{"compound": "triclinic ZrTi2Ni6 intermetallic", "space_group": "P-1", "method": "r2SCAN meta-GGA", "enthalpy of formation [eV atom⁻¹]": -0.3}
{"compound": "cubic thorium uranium nitride Th2U2N7", "space_group": "Fd-3m", "method": "r2SCAN meta-GGA", "enthalpy of formation [eV atom⁻¹]": -1.6}
{"compound": "hexagonal SmPdCd intermetallic", "space_group": "P-62m", "method": "r2SCAN meta-GGA", "enthalpy of formation [eV atom⁻¹]": -0.7}
{"compound": "hexagonal YScPt4Al2 intermetallic", "space_group": "P-6m2", "method": "r2SCAN meta-GGA", "enthalpy of formation [eV atom⁻¹]": -1.2}